Computed values

MoO2Cl2 adsorbed on a full inhibitor layer of (diethylamino)trimethylsilane (bound by SiMe3(NEt2) + H* → SiC3H9* + C4H11N; 2.8 per nm²) on amorphous SiO2 with 4.1 OH/nm² (1.45 nm² surface unit cell) was studied in HSE06-D3(BJ)//r2SCAN+rVV10 (remark: not checked against measurements; one patch of a glass that a learned potential made; the slab has a lower form), where its molecular adsorption energy (negative if bound) equals -0.61 eV.